Calculated properties

| Crystal | Symmetry | Case | Method | Result |
|---|---|---|---|---|
| TlInO2(OH)2 | Pm | - | HSE06 hybrid DFT | calculated direct gap Eg^dir 2.20 eV; calculated fundamental gap including spin–orbit effects 2.19 eV |
| CrB-type NbB | - | - | r2SCAN meta-GGA | bulk modulus K 273 GPa |
| LuIrO4 | C2/m | - | r2SCAN meta-GGA | density ρ 9.99 g/cm³; energy relative to competing phases -4 meV per atom; crystal binding energy relative to isolated atoms 5.91 eV/atom |
| BaTi2O4 | P2/c | - | r²SCAN+U | ΔEf -3.1 eV/atom |
| langasite-type Sr3Al3TaSi2O14 | - | - | r2SCAN meta-GGA | mean atomic volume 13 Å^3/atom |
| ordered Ba0.75Sr0.25LaV2O6(211) surface | P4/mmm | - | r2SCAN meta-GGA | surface energy 1.3 J/m^2 |
| Ga3SiB2O8(BO3) | P1 | spin-restricted | r2SCAN meta-GGA | ΔEf -2.4 eV/atom |
| FeIr4Al3 | P4/mmm | - | r2SCAN meta-GGA | maximum local moment m_max 3.40 Bohr magnetons; spontaneous magnetization 0.47 T; spin polarization ratio at the Fermi energy (absolute value) 32 %; energy by which FM order is favored over the best competing order 20 meV per magnetic atom |